Simulation summary

- FeAlCr2O6 (R3): r2SCAN+U formation energy from the elements -2.44 eV/atom
- Ba2AsI (R-3m): DFT-HSE06 formation energy from the elements -1.68 eV/atom